Calculated properties

| formula | space group | functional | result |
|---|---|---|---|
| Zr$_2$AlSe$_6$ | P$\bar{1}$ | r2SCAN+rVV10 | computed band gap 0.00 eV |
| AlTa3N6 | P21/c | DFT-r2SCAN | density 8.50 g/cm³; energy above competing phases 113 meV/atom; cohesive energy 6.85 eV/atom |